First-principles data

* V-Nb-Mn compound V3NbMn2 (space group P4/mmm, no. 123): DFT-r2SCAN density of states within about 0.2 eV of the Fermi level 0.661 states/eV per atom, shear modulus (Hill average) 72.63 GPa, Young's modulus (Hill average) 196.3 GPa, elastic constant C11 401.0 GPa, elastic constant C12 122.0 GPa, elastic constant C13 175.1 GPa
* Mo-Rh-Ni compound Mo3Rh4Ni (space group Cmm2, no. 35): vdW-DF-cx density of states within about 0.2 eV of the Fermi level 1.008 states/eV per atom
* rubidium platinum fluoride RbPtF6 (space group R-3m, no. 166): DFT (LDA) density of states within about 0.2 eV of the Fermi level 1.423 states/eV per atom
* Nb-Co-In compound Nb2Co2In (space group P4/mbm, no. 127), -1.5% [100] uniaxial strain: DFT-r2SCAN density of states within about 0.2 eV of the Fermi level 0.687 states/eV per atom, energy relative to the unstrained cell 2.061 meV/atom, uniaxial stress, positive in tension -2.737 GPa
* indium bismuthide (InBi) (space group P4/nmm, no. 129): WC (remark: doubtful: the k-mesh, or the interpolation on it, may be too coarse) density of states within about 0.2 eV of the Fermi level 0.266 states/eV per atom, mean Fermi velocity 6.008 10⁵ m/s
* Ti-Ru-Pt compound Ti4RuPt (space group P4/mmm, no. 123): DFT-PBEsol density of states within about 0.2 eV of the Fermi level 0.631 states/eV per atom
* La-Ir-Pb compound LaIrPb2 (space group Cmcm, no. 63): DFT-r2SCAN density of states within about 0.2 eV of the Fermi level 0.510 states/eV per atom
* Ag-Ni compound Ag8Ni (space group I4/mmm, no. 139): MVS density of states within about 0.2 eV of the Fermi level 0.322 states/eV per atom
* niobium germanide Nb7Ge (space group I4/mmm, no. 139): DFT-PBEsol density of states within about 0.2 eV of the Fermi level 1.097 states/eV per atom
* Ba-In-Sn compound Ba2In7Sn (space group P-4m2, no. 115): DFT (LDA) density of states within about 0.2 eV of the Fermi level 0.297 states/eV per atom
* ScInB2N4 (space group P4/mmm): DFT-PBEsol density of states within about 0.2 eV of the Fermi level 0.197 states/eV per atom, shear modulus (Hill average) 123.3 GPa, Young's modulus (Hill average) 310.6 GPa, elastic constant C11 341.8 GPa, elastic constant C12 148.2 GPa, elastic constant C13 150.5 GPa
* palladium germanide Pd2Ge (space group P6_3/mmc, no. 194): DFT-PBEsol density of states within about 0.2 eV of the Fermi level 0.512 states/eV per atom